## missing N atom near the interface of an Al₂O₃ film on GaN(0001), 1.5 Å into the GaN from interface 1, the Ga face, (0001), of GaN against Al2O3
TASK results
remark: one site in one model; a metastable level in HSE06; the defect moves or rebonds away from this site; includes a wider rearrangement of the stack; the same calculation in HSE06 missed its lab check
transition level above valence band of GaN (+3/+2): 1.88 eV

## interstitial O near the Al₂SiO₅/GaN(0001) interface, 1.3 Å into the GaN from interface 2, the N face, (000-1), of GaN against Al2SiO5, bonded to 4 Ga at charge +2, bonded to 3 Ga at charge -2
TASK results
remark: one site in one model; includes a wider rearrangement of the stack; the defect moves or rebonds away from this site; its depth differs with its charge; the same calculation in HSE06 missed its lab check
transition level above valence band of GaN (+2/0): 0.98 eV

## O on N's site near the interface of Si3N4 on the polar faces of GaN, 1.4 Å into the GaN from interface 1, the Ga face, (0001), of GaN against Si3N4
TASK results
remark: one site in one model; one charge is only metastable; the same calculation in HSE06 missed its lab check
transition level above valence band of GaN (+1/-1): 3.47 eV

## Ga vacancy near the SiO₂/GaN interface, polar faces, 6.0 Å into the GaN from interface 1, the Ga face, (0001), of GaN against SiO2, at a site bonded to 4 N
TASK results
remark: one site in one model; the same calculation in HSE06 missed its lab check
transition level above valence band of GaN (0/-1): 0.90 eV

## (V_O + H) near the interface of GaN(0001) with overlying HfO₂, 0.8 Å into the amorphous HfO2 from interface 1, the Ga face, (0001), of GaN against HfO2
HISS results
remark: one site in one model; a metastable level in HSE06; includes a wider rearrangement of the stack; the same calculation in HSE06 missed its lab check
transition level above valence band of GaN (0/-1): 3.15 eV